{"formula": "CdZnO2", "sg": "P6_3/mmc, hexagonal", "xc": "MS2", "calculated smallest direct gap [eV]": 0.589}
{"formula": "Ga2NP", "sg": "P-4m2", "xc": "GGA-PBEsol", "calculated smallest direct gap [eV]": 0.517}
{"formula": "PbGe8Si3", "sg": "P3m1, trigonal", "case": "+0.75% shear strain between [1-100] and [11-20]", "xc": "HSE", "calculated smallest direct gap [eV]": 0.178}
{"formula": "Ag2B2TeS2Se", "sg": "C2, monoclinic", "case": "+3.6% biaxial strain in the (001) plane", "xc": "HSE", "calculated smallest direct gap [eV]": 2.282}